First-principles data

formula & symmetry & case & functional & electron affinity [eV] \\
\hline
orthorhombic Ba$_{2}$ZnS$_{3}$(101) slab & Pnma, No. 62 & outermost layer a half-occupied layer of Zn, subsurface 2 S, from the bulk band edges & r2SCAN+rVV10 & 3.05 \\
SrCa3Te4 & Cmmm & (010) surface, ending in SrCaTe2 over Ca2Te2, from the bulk band edges & r2SCAN+rVV10 & 2.64 \\
orthorhombic La$_{6}$BO$_{6}$N$_{3}$(010) slab & Cmcm, No. 63 & outermost layer 2 O, subsurface LaN, from the bulk band edges & HSE06 & 2.76 \\
orthorhombic AgCuS(001) slab & Pnma, No. 62 & outermost layer S, subsurface Ag, from the bulk band edges & HSE06 & 4.65 \\
cubic Cs$_{2}$RbBiF$_{6}$(100) slab & Fm-3m, No. 225 & outermost layer F, subsurface 2 Cs, from the bulk band edges & r2SCAN & 0.39 \\
malayaite (CaSnSiO$_{5}$) & - & (11-2) facet, outermost layer O, subsurface O and O, from the bulk band edges & HSE06 & 4.09 \\
monoclinic AgInP$_{2}$O$_{7}$(11-1) slab & P2$_{1}$/c, No. 14 & outermost layer 2 O (out of 5 O), subsurface O (out of PO$_{2}$), P, Ag, Ag, O, PO (out of PO$_{2}$), 3 O (out of 5 O) and O, from the bulk band edges & HSE06 & 4.71 \\
triclinic Cs(C$_{2}$HO$_{4}$)(C$_{2}$H$_{2}$O$_{4}$)·2H$_{2}$O(100) slab & P-1, No. 2 & outermost layer CsH (out of CsH$_{2}$), subsurface O, from the bulk band edges & HSE06 & 2.44 \\
Sc2ZrMoO8 & Cmmm & (010) surface, ending in 2 O over Sc2ZrMoO4, from the bulk band edges & r2SCAN & 5.20 \\
BaCaFeF7 & P2/c & (111) surface, ending in F over 3 F, from the bulk band edges & r2SCAN+U & 4.39 \\
rhombohedral Ba$_{4}$HfO$_{6}$(01-12) slab & R-3c, No. 167 & outermost layer a half-occupied layer of Ba, subsurface O, from the bulk band edges & r2SCAN & -1.45 \\
rhombohedral CaFe$_{2}$O(BO$_{3}$)$_{2}$(10-14) slab & R32, No. 155 & outermost layer O, subsurface Fe, from the bulk band edges & r2SCAN+U & 3.94 \\